Calculated properties

We ran GGA-PBEsol on the rhombohedral SbTiO3(11-20) surface in R3m, rhombohedral (8.5 Å film) and found that its E_surf is 0.3 J/m2.

We ran DFT-LDA on the trigonal Ca2NH(11-20) surface in P-3m1, trigonal (10.4 Å film) (remark: doubtful: it includes the strain energy of another functional's geometry) and found that its E_surf is 1.1 J/m2.

When the orthorhombic CsTlP2S6(100) surface in Imm2, orthorhombic (14.2 Å film) is calculated with GGA-PBE (remark: doubtful: it includes the strain energy of another functional's geometry), the E_surf is 0.1 J/m2.

Experimentally, InP (F-43m) has a surface energy of 0.86 J/m² ((110) face, fracture surface energy). When the rock-salt InP(001) surface in Fm-3m, cubic (13.6 Å film) is calculated with GGA-PBEsol, the E_surf is 0.5 J/m2.

When the orthorhombic Ta2NbGe6(001) surface in C222, orthorhombic (20.4 Å film) is calculated with GGA-PBE, the E_surf is 1.7 J/m2.

When the (11-20) surface of CoCuAl in P3m1 (4.0 Å film) is calculated with EAM (force field), the E_surf is 1.7 J/m2.

We ran EAM (force field) on the hexagonal AgCuAl2(11-20) surface in P-6m2, hexagonal (5.7 Å film) and found that its E_surf is 1.3 J/m2.

When the cubic NaAgO(110) surface in F-43m, cubic (4.0 Å film) is calculated with PBE+D3(BJ) (remark: doubtful: it includes the strain energy of another functional's geometry), the E_surf is 0.6 J/m2.

When the NiAs-type VP(11-20) surface in P63/mmc, hexagonal (12.4 Å film) is calculated with GGA-PBEsol, the E_surf is 2.3 J/m2.

We ran GGA-PBEsol on the orthorhombic WMo(100) surface in Cmmm, orthorhombic (4.7 Å film) and found that its E_surf is 4.1 J/m2.

We ran PET-OMat-S (machine-learned potential) on the orthorhombic PdNiGeSi(100) surface in Pmn21, orthorhombic (6.7 Å film) and found that its E_surf is 1.2 J/m2.

When the zinc-blende CdTe(110) surface in F-43m, cubic (7.0 Å film) is calculated with GGA-PBE, the E_surf is 0.2 J/m2.

We ran r²SCAN on the cubic AgCd(110) surface in Pm-3m, cubic (11.7 Å film) and found that its E_surf is 0.8 J/m2.

As measured, Cu (Fm-3m) has a mean surface energy of 1.72 J/m² (polycrystal). When the fcc Cu(110) surface (5.0 Å film) is calculated with EAM (force field), the E_surf is 1.4 J/m2.

When the hexagonal FeSe(10-10) surface (6.6 Å film) is calculated with GGA-PBE, the E_surf is 0.6 J/m2.

When the (010) surface of WMoGeSi3 in Amm2 (4.6 Å film) is calculated with PW91 (remark: doubtful: it includes the strain energy of another functional's geometry), the E_surf is 1.9 J/m2.